First-principles data

When a neutral tin-on-silicon antisite (site 1 of 3) in Sn2Si3 (tin silicide) (No. 119) (30-atom cell, Si-rich) is calculated with PBEsol, the formation energy is -0.4 eV.
When the Sr-Mg-Zn compound SrMg4Zn (No. 51) is calculated with BEEF-vdW, the density of states within about 0.4 eV of the Fermi level is 0.484 states/eV per atom.
When ThFe2Ge2 (I4/mmm) is calculated with rVV10 (remark: doubtful: it includes the strain energy of another functional's geometry), the formation energy is -0.4 eV/atom.
We ran r2SCAN on W substituting for Ga in Ti2GaC MAX phase (P63/mmc) (1 in 8) and found that its substitution energy is 3.0 eV.
When an ultrathin sheet of MnPt2Se6 (manganese platinum selenide) is calculated with r2SCAN+rVV10, the largest spin moment on one atom is 3.348 μB.
When the neutral tin self-interstitial in GeSi6C6Sn (No. 8) (28-atom cell) is calculated with BEEF-vdW, the density of states within about 0.4 eV of the Fermi level is 0.153 states/eV per atom.
When arsenic incorporated on the phosphorus sublattice (site 2 of 4) in In5AlP4Sb2 (No. 1) (1 in 8) is calculated with r2SCAN, the theoretical gap between filled and empty levels is 0.139 eV.
We ran MVS on Pb substituting for Tl in Na2AgTlCl6 (R3) (1 in 4) (remark: doubtful) and found that its net spin moment of the cell is 0.113 μB and its largest spin moment on one atom is 0.002 μB.
When the (11-20) facet of Ba2AuP (barium gold phosphide) (No. 166) (4.6 Å film) is calculated with r2SCAN+D3(BJ), the electron affinity is 1.9 eV.
When the neutral magnesium vacancy (site 2 of 3) in Mg-Ag-Zn compound Mg5Ag5Zn2 (No. 12) (36-atom cell, from the pure elements) is calculated with SG4 (remark: doubtful: it includes the strain energy of another functional's geometry), the formation energy is 1.2 eV.
We ran r2SCAN+rVV10 on the ferrous pyrophosphate(010) surface (No. 12) (8.0 Å film) (remark: doubtful: the cells may differ in a second way, such as a distortion that only some of them made, so their differences needn't come from the stated change) and found that its electron affinity is 3.4 eV.
We ran HISS on the InAlPSb(11-20) surface (No. 156) (6.3 Å film) and found that its theoretical band gap is 1.4 eV.